First-principles data

According to HISS + transition-state theory with a kT/h prefactor, a Si₂Ge≡Ge• centre near the SiO2/relaxed Si0.25Ge0.75(001) interface (1.4 Å into the Si0.25Ge0.75 from interface 1, total charge +1, reaction: Ge-H + H in a bond of the channel → bare Ge + H2) (remark: one path at one site in one model; the same calculation in HSE06 missed its lab check) has a base-10 logarithm of the reverse rate constant (s⁻¹) including zero-point energy at 125 °C of 1.5 and a base-10 logarithm of the reverse rate constant (s⁻¹) including zero-point energy at 400 °C of 6.4.

At the HISS + transition-state theory with a kT/h prefactor level, regular network In-O bond near the interface of a-InGaZnO4 with an a-Al2O3 overlayer (3.3 Å into the amorphous InGaZnO4 from interface 2, total charge 0, reaction: In-O + H2 → In-H + H-O) (remark: one path at one site in one model; may include a change elsewhere in the stack; the products have a lower arrangement; not checked against measurements) shows a base-10 logarithm of the reverse rate constant (s⁻¹) including zero-point energy at 125 °C of 9.0 and a base-10 logarithm of the reverse rate constant (s⁻¹) including zero-point energy at 400 °C of 10.8.

According to r2SCAN+rVV10 + transition-state theory with a kT/h prefactor, a regular Si-Ge bond near the interface of SiO2 on Ge(001) (0.2 Å into the amorphous SiO2 from interface 2, total charge 0, reaction: Si-Ge + H2 → Si-H + H-Ge) (remark: one path at one site in one model; not checked against measurements) has a base-10 logarithm of the reverse rate constant (s⁻¹) including zero-point energy at 125 °C of -1.7 and a base-10 logarithm of the reverse rate constant (s⁻¹) including zero-point energy at 400 °C of 4.5.

At the r2SCAN + transition-state theory with a kT/h prefactor level, an O vacancy near the interface of amorphous HfO2 on amorphous InGaZn4O7 (5.5 Å into the amorphous HfO2 from interface 2, total charge +2, reaction: H in the O vacancy + H on a nearby anion → the vacancy + H2) (remark: one path at one site in one model; the H2 is bound to the site; more than one step, with one saddle converged; not checked against measurements) shows a base-10 logarithm of the reverse rate constant (s⁻¹) including zero-point energy at 125 °C of 9.3 and a base-10 logarithm of the reverse rate constant (s⁻¹) including zero-point energy at 400 °C of 11.0.

At the HISS + transition-state theory with a kT/h prefactor level, a Ga dangling bond with two As and one O back-bond near the Al2O3/cation-terminated In0.5Ga0.5As(001) interface (0.5 Å into the In0.5Ga0.5As from interface 2, the lower cation-terminated (001) face of In0.5Ga0.5As against Al2O3, total charge 0, reaction: Ga-H + HF → Ga-F + H2) (remark: one path at one site in one model; not checked against measurements) shows a base-10 logarithm of the reverse rate constant (s⁻¹) including zero-point energy at 125 °C of 1.4 and a base-10 logarithm of the reverse rate constant (s⁻¹) including zero-point energy at 400 °C of 6.3.

According to LC-ωPBE + transition-state theory with a kT/h prefactor, a Si dangling bond (Si₂Ge back-bonds) near the interface of HfO2/SiO2 with Si0.5Ge0.5(001) strained to the Si lattice (0.6 Å into the Si0.5Ge0.5 from interface 4, the lower (001) face of Si0.5Ge0.5 against SiO2, total charge 0, reaction: Si• + H2 → Si-H + H) (remark: one path at one site in one model; the released atom ends up bonded, not free; more than one step, with one saddle converged; the products have a lower arrangement; the same calculation in HSE06 missed its lab check) has a base-10 logarithm of the reverse rate constant (s⁻¹) including zero-point energy at 125 °C of 6.2 and a base-10 logarithm of the reverse rate constant (s⁻¹) including zero-point energy at 400 °C of 9.2.

At the RPBE + transition-state theory with a kT/h prefactor level, near-interface oxygen vacancy in a-SiO2/a-InGaZnO4 (5.9 Å into the amorphous SiO2 from interface 2, total charge 0, reaction: Si-Si + HF → Si-F + H-Si) (remark: one path at one site in one model; may include a change elsewhere in the stack; not checked against measurements) shows a base-10 logarithm of the reverse rate constant (s⁻¹) including zero-point energy at 125 °C of -6.3 and a base-10 logarithm of the reverse rate constant (s⁻¹) including zero-point energy at 400 °C of 1.8.

According to HSE06 + transition-state theory with a kT/h prefactor, an O vacancy near the interface of amorphous HfO2 on amorphous InGaZnO4 (0.0 Å into the amorphous HfO2 from interface 1, total charge +1, reaction: H in the O vacancy → the vacancy + H on a nearby anion) (remark: one path at one site in one model; an end point may not be fully relaxed; may include a change elsewhere in the stack; more than one step, with one saddle converged; not checked against measurements) has a base-10 logarithm of the reverse rate constant (s⁻¹) including zero-point energy at 125 °C of -2.2 and a base-10 logarithm of the reverse rate constant (s⁻¹) including zero-point energy at 400 °C of 4.2.